Formula	Symmetry	Functional	Calculated band gap Eg [eV]
Cr₂Ti₆O₁₅	P1̄, No. 2	HSE06	2.79
K₅TcO₄F₂	Amm2, No. 38	HSE06	2.65
ThBC	P4122	r2SCAN	0.00
Pt₅Cu₃	Cmmm, No. 65	r2SCAN	0.00
Ca3Ir2C	C2/c	HSE06	0.00
HfZr₂Pd₄Sb₄	I4̄2m, No. 121	HSE06	0.79
Sr₂(SO₃)(SO₄)	Cm, No. 8	HSE06	6.65
AuAlTe₂	Pccm, No. 49	HSE06	1.52
C₃₀H₂₆Co₃O₁₆	P1̄, No. 2	HSE06	2.94
Lu5As2O10Cl	C2/m	HSE06	4.09
Mn₂TiF₈	C2/m, No. 12	HSE06	3.69
Mn₅CrO₁₂	C2/m, No. 12	HSE06	2.12
thallium tetrafluoroaluminate	I4/mcm, No. 140	HSE06	5.42
inverse spinel Ni₂FeS₄	Imma, No. 74	HSE06	0.00
chromium(III) selenide	R3̄c, No. 167	HSE06	0.48
Zr2Ru5SiB2	P4/mbm	HSE06	0.00
Y₂Ag₂TeSe₃	Cm, No. 8	HSE06	1.51
Zr₂Sb₂S₇	Imm2, No. 44	HSE06	1.61
C₁₃H₁₀NO₂P	C2, No. 5	HSE06	4.37
CuCoMn₄S₈	F4̄3m, No. 216	HSE06	0.00
NbVCo₂Ge₂	Pm, No. 6	r2SCAN	0.94
SrP₆N₁₂H₄	Fmm2, No. 42	HSE06	6.02
Pd2Cu	P63/mmc	r2SCAN	0.00
SrAg2O2	I41/amd	HSE06	2.66
Cs₂InCmI₆	Fm3̄m, No. 225	HSE06	2.61
Na₂Si₃O₇·H₂O	P2₁/c, No. 14	HSE06	6.42
Ga₂Te₂IBr	Cm, No. 8	HSE06	1.71
C₈H₈Cl₄N₄Zn	Cmcm, No. 63	HSE06	4.00
RbAgCu₂I₄	I222, No. 23	HSE06	3.44
C₆H₁₀S₂	P2₁/c, No. 14	HSE06	4.52
Rb₂Li₂P₂Se₆	C2/m, No. 12	HSE06	2.27
TaMnP	P2₁/m, No. 11	r2SCAN	0.00